DFT results

HfZn2O4 [#55] was studied in TASK, where its harmonic average of the effective mass of holes over crystal directions equals 1.503 m_0.